{"compound": "Cr2YTmO8", "space_group": "F222, no. 22", "method": "r²SCAN+U shifted to the HSE06 gap", "refractive index at long wavelengths": 2.16, "electronic permittivity": 4.69, "refractive index at 589 nm": 2.54, "birefringence at long wavelengths": 0.173, "birefringence at 589 nm": 0.123, "onset of direct absorption at 1 per μm [eV]": 2.32}
{"compound": "USeBr", "space_group": "P-1, no. 2", "method": "DFT-HSE06", "calculated band gap [eV]": 1.73}
{"compound": "Zn3Au2CuHf3", "space_group": "P-62m, no. 189", "method": "DFT-r2SCAN", "reflectance (450 nm) [%]": 49, "reflectance (550 nm) [%]": 57, "reflectance (633 nm) [%]": 60, "reflectance (650 nm) [%]": 60}
{"compound": "K3MoO3(PO4)", "space_group": "C2/m", "method": "DFT-r2SCAN", "electrons per atom (filled shells, O 2p)": 4.9, "band centre from the valence band top (filled shells, O 2p) [eV]": -2.28}
{"compound": "RhMgSc4", "space_group": "F-43m, no. 216", "method": "DFT-r2SCAN", "field gradient Vzz (Mg) [×10²¹ V/m²]": -0.29, "field gradient's asymmetry (Mg)": 0.00, "quadrupole coupling size (Mg) [MHz]": 1.40, "highest NQR line (Mg) [MHz]": 0.420, "field gradient Vzz (Rh) [×10²¹ V/m²]": 12.6, "field gradient's asymmetry (Rh)": 0.00}
{"compound": "Y3WO7", "space_group": "Cmcm", "method": "r²SCAN+U", "field gradient Vzz (W) [×10²¹ V/m²]": -14.6, "field gradient's asymmetry (W)": 0.52}
{"compound": "Rb3NaCe2Se6", "space_group": "C2/m", "method": "r²SCAN+rVV10", "electron density of states mass [m_e]": 27, "effective density of conduction states at 300 K [per cm³]": 3.5e+21, "distance to the next conduction band [eV]": 0.00, "hole mass [m_e]": 3.0, "hole density of states mass [m_e]": 8.9, "effective density of valence states at 300 K [per cm³]": 6.7e+20}
{"compound": "SrCa2H6", "space_group": "Immm", "method": "r²SCAN shifted to the HSE06 gap", "refractive index at long wavelengths": 1.84, "electronic permittivity": 3.40, "refractive index at 589 nm": 1.91, "birefringence at long wavelengths": 0.002, "birefringence at 589 nm": 0.003, "onset of direct absorption at 1 per μm [eV]": 4.03}
{"compound": "Ta2Tl4S11", "space_group": "P-1, no. 2", "method": "r²SCAN+rVV10", "formation energy [eV per atom]": -0.67}
{"compound": "Al11Hf5", "space_group": "P4mm, no. 99", "method": "DFT-r2SCAN", "nearest neighbours (Hf–Al) [Å]": 2.84, "nearest neighbours (Al–Al) [Å]": 2.86}
{"compound": "PdSrBr4", "space_group": "I-4m2, no. 119", "method": "r²SCAN+rVV10", "mean Bader charge (Sr) [e]": 1.62, "mean Bader charge (Pd) [e]": 0.44, "mean Bader charge (Br) [e]": -0.51}
{"compound": "HfLiSbS4", "space_group": "Imma, no. 74", "method": "r²SCAN shifted to the HSE06 gap", "refractive index at long wavelengths": 2.93, "electronic permittivity": 8.60, "refractive index at 589 nm": 3.80, "birefringence at long wavelengths": 0.122, "birefringence at 589 nm": 0.392, "onset of direct absorption at 1 per μm [eV]": 2.07}